Simulation summary

chromium, (111)-oriented slab, ~7 Å thick, outermost Cr replaced by Mo by DFT (r2SCAN) → workfunction 3.6 eV
intermetallic CoPt2Cu [Pmmm], (1 1 0) face, 8.6 Å thick film by revPBE → workfunction 5.0 eV
B1 Ca1 Ge1 P1, (100)-oriented slab, approximately 8 Å thick, indexed in the ordered unit cell, with Pb on the outermost Ge sites by HSEsol (remark: doubtful: this k-mesh is coarse for a metal) → workfunction 3.7 eV
tungsten molybdenum silicide WMoSi4 [C2/m], (1 0 0) face, 3.9 Å thick film by revPBE → workfunction 4.3 eV
zirconium nitride [P6_3/mmc], (10-10) face, 11.0 Å thick film by DFT-PBE → workfunction 3.9 eV; vs measured: ZrN (Fm-3m): work function 3.9 eV
MnCo2 [P-3m1], (0001) surface, 6.0 Å film by DFT-PBE (remark: doubtful) → workfunction 4.5 eV
CaF2-type cobalt disilicide, (1 1 1) face, 15.3 Å thick film by PW91 → workfunction 5.1 eV; vs measured: CoSi2 (Fm-3m): work function 4.4 eV
intermetallic GaAl3 [P2_1/m], (1 0 0) face, 13.3 Å thick film by DFT-PBE → workfunction 4.2 eV